First-principles data

compound & space group & functional & mean bond length between the Nb site and its 8 nearest neighbours [angstrom] \\
\hline
WNb₄ & C2/m & DFT (r2SCAN) & 2.836 \\